We ran HISS on Ta on Ge's site in diamond-cubic Ge (Fd-3m) (net spin 1 μB at charge 0 and 2 μB at charge -1) (remark: such values missed their lab check) and found that its free-to-bound emission linewidth at 0 K (electron capture in charge state 0) is 0.06 eV and its PL FWHM (0 K, hole capture, initial charge -1) is 0.06 eV.
We ran ωB97M-V//ωB97X-D3(BJ) on bond cleavage in gaseous RuO$_2$Cl$_2$⁻ yielding RuOCl$_2$⁻ and a neutral O atom (remark: not checked against measurements; unsure, as CCSD(T) disagrees) and found that its energy of dissociation at 0 K is 3.94 eV.
When interstitial O near the interface of SiO2 on Si3N4 (1.9 Å into the amorphous SiO2 from interface 1, bonded to 2 Si at charge +2, bonded to 2 Si at charge -2) is calculated with DFT (r2SCAN) (remark: one site in one model; one charge is only metastable; includes a wider rearrangement of the stack; the defect moves or rebonds away from this site; not converged with the cell's size; the same calculation in HSE06 missed its lab check), the defect level (+2/+1) above E$_V$ of a-Si$_3$N$_4$ is -0.36 eV.
When OSiO adsorbed on Ni-terminated δ-Ni2Si(100) (axes b < a < c) is calculated with rev-vdW-DF2 (remark: this method missed its lab check), the formation energy relative to H$_2$O(g), SiH$_4$(g) and H$_2$(g) is -1.80 eV.
When the reaction O-H* + Si(nPr)(OMe)3 → O-Si(nPr)(OMe)2* + MeOH (Si(nPr)(OMe)3 = trimethoxy(propyl)silane) on methylated amorphous SiO$_2$ with 2.8 Si-CH$_3$/nm² and 1.4 OH/nm² (model of SiOCH) (1.45 nm² supercell) is calculated with ωB97M-V//r2SCAN+rVV10 (remark: not checked against measurements; one patch of a glass that a learned potential made; the slab may have a lower form), the reaction energy to the adsorbed products, relative to the separated reactants is -1.10 eV, the ΔE$_{rxn}$ (separated reactants → separated products) is -0.77 eV and the E$_{des}$ of the gaseous product is 0.34 eV.
We ran r2SCAN ΔSCF on r2SCAN+rVV10 geometries on an O atom (in H3O4Ru; bonded to H and Ru, and to Si of the surface; O-Ru 2.14 Å, O-surface Si 1.76 Å; one of 2 alike) of reacted RuO4 (split into ORu (on C and Si) and 3 × OH (with H from the slab, on Si)) on 4H-SiC(0001) surface with each topmost Si atom capped by one H atom (surface concentration Γ = 1.02 nm⁻²) (remark: not checked against measurements; other products may be lower) and found that its E$_B$(O 1s) − E$_B$(O 1s, O bonded to Ru in RuO$_4$ gas) is -2.34 eV, its initial-state component of the O 1s binding energy shift with respect to O bound to Ru in gaseous RuO$_4$ is -1.58 eV and its final-state term of ΔBE(O 1s) vs. gas-phase RuO$_4$ (reference O bonded to Ru) is -0.76 eV.
When slip by 1/2[1-10] on (111) in AlSb (F$\bar{4}$3m) (shuffle set, n = 2×10²⁰ cm⁻³) is calculated with HSE06 on r2SCAN geometries (remark: not checked against measurements), the γ$_{us}$ (normal and lateral relaxation) is 874 mJ/m².
We ran PBE0-D3(BJ) on gaseous TiMe3 and found that its permanent electric dipole moment is 1.02 D, its HOMO energy level is -5.66 eV, its computed HOMO–LUMO gap is 4.39 eV, its zero-point correction is 264.2 kJ mol⁻¹, its absolute entropy at 298 K (standard state) is 382 J/(mol K) and its harmonic ν̃ of the most intense IR band is 586 cm⁻¹.
When the short-circuited Mo(110)/Pca2_1-Hf$_{0.5}$Zr$_{0.5}$O$_2$(001)/Mo(110) heterostructure (8 cation planes thick, ordered alloy, bcc Mo strained to fit the film, abrupt single-domain model, polarization counted from cubic fluorite, with W in place of all the outermost cations and 1 O added for each outermost cation at its top interface, polarized toward the top interface) is calculated with TASK on r2SCAN+rVV10 geometries (remark: not checked against measurements), the n-type Schottky barrier shift at the top interface with respect to the stoichiometric case is 0.11 eV.
When an O atom (bonded to 3 In and 1 Zn; 3.89 Å from the defect) at interstitial H (charge -1; as H on metal; nearest metals In at 1.7 Å, Ga at 3.1 Å, Ga at 3.5 Å, Zn at 3.7 Å and Ga at 3.7 Å) in amorphous InGaZnO4 of low density (5.24 g/cm³) is calculated with HSE06 on r2SCAN geometries (remark: such values missed their lab check; a learned potential made the glass; usually not the lowest form at this charge; the sign means little, as η is near 1), the ¹⁷O quadrupole coupling constant (C_Q) is -1.05 MHz.
When the reaction Al(N(CH3)2)* + H* → Al* + HN(CH3)2* on Al-terminated Al3Ti(110) is calculated with r2SCAN+rVV10//rev-vdW-DF2 (remark: this method puts whole depositions too far uphill), the reaction energy E$_{rxn}$, non-interacting separate adsorbates is -0.06 eV.
We ran ωB97M-V//ωB97X-D3(BJ) on the gas-phase dissociation MoO2Cl(NEtMe)⁺ → MoO2Cl⁺ + NEtMe (remark: not checked against measurements; the ion is at best metastable) and found that its energy of dissociation at 0 K is 4.06 eV.